DFT results

## CaMnSnO$_{4}$ (space group Imma, orthorhombic), +3% uniaxial strain along [100]
PBE results
longest Mn–neighbour distance in the first coordination sphere: 2.294 angstrom
average strain perpendicular to the loading direction: -1.029 %

## MnCoSb$_{2}$As$_{2}$ (space group Pm, monoclinic), at 8 GPa
PBE results
longest Mn–neighbour distance in the first coordination sphere: 2.556 angstrom
relative volume change: -9.323 %

## Mn$_{2}$P$_{2}$O$_{7}$ (space group P2$_{1}$/c, monoclinic), +0.8% biaxial strain in the (001) plane
LDA results
remark: not the ground state
longest Mn–neighbour distance in the first coordination sphere: 2.243 angstrom
out-of-plane strain normal to (001): -0.942 %

## MnFeNi$_{2}$ (space group Pmmm, orthorhombic), -2.4% biaxial strain in the (001) plane
PBEsol results
longest Mn–neighbour distance in the first coordination sphere: 2.515 angstrom
out-of-plane strain normal to (001): 1.654 %

## MnGe3S2Se2 (space group Imm2)
PBE results
longest Mn–neighbour distance in the first coordination sphere: 2.791 angstrom

## MnFe$_{2}$Pd$_{3}$Ni$_{6}$ (space group Pmm2, orthorhombic), +2.4% biaxial strain in the (001) plane
PBEsol results
longest Mn–neighbour distance in the first coordination sphere: 2.619 angstrom
out-of-plane strain normal to (001): -2.748 %

## Ca3Mn2O7 (space group Cmc21), -1.5% uniaxial strain along [001]
r²SCAN results
longest Mn–neighbour distance in the first coordination sphere: 1.929 angstrom
average strain perpendicular to the loading direction: 0.418 %

## MnCu$_{7}$Sb$_{4}$ (space group Amm2, orthorhombic), -1% uniaxial strain along [001]
PBE results
longest Mn–neighbour distance in the first coordination sphere: 2.877 angstrom
average strain perpendicular to the loading direction: 0.401 %

## CrMn$_{2}$Ni$_{3}$P$_{3}$ (space group Amm2, orthorhombic), -1% biaxial strain in the (010) plane
PBEsol results
longest Mn–neighbour distance in the first coordination sphere: 2.657 angstrom
out-of-plane strain normal to (010): 1.443 %

## MnCoB2 (space group Pmn21), +1.6% uniaxial strain along [100]
PBE results
longest Mn–neighbour distance in the first coordination sphere: 2.206 angstrom
average strain perpendicular to the loading direction: -0.519 %

## NaMnF$_{4}$ (space group P2$_{1}$/c, monoclinic), +3% biaxial strain in the (001) plane
PBE results
longest Mn–neighbour distance in the first coordination sphere: 1.897 angstrom
out-of-plane strain normal to (001): -2.195 %

## VMnB$_{4}$ (space group Pmmm, orthorhombic), +1.2% biaxial strain in the (100) plane
PBE results
longest Mn–neighbour distance in the first coordination sphere: 2.306 angstrom
out-of-plane strain normal to (100): -0.441 %

## monoclinic MnSb2S4 (space group C2/m), -1.5% biaxial strain in the (001) plane
r²SCAN+rVV10 results
longest Mn–neighbour distance in the first coordination sphere: 2.589 angstrom
out-of-plane strain normal to (001): 2.176 %

## MnFeNi2P2 (space group Pmn21), +1% biaxial strain in the (001) plane
PBEsol results
longest Mn–neighbour distance in the first coordination sphere: 2.366 angstrom
out-of-plane strain normal to (001): -0.830 %

## ScMnCo (space group Imma, orthorhombic)
PBEsol results
remark: not the ground state
longest Mn–neighbour distance in the first coordination sphere: 2.426 angstrom

## MnSiN$_{2}$ (space group Pna2$_{1}$, orthorhombic), +3.6% biaxial strain in the (001) plane
PBEsol results
longest Mn–neighbour distance in the first coordination sphere: 2.125 angstrom
out-of-plane strain normal to (001): -2.746 %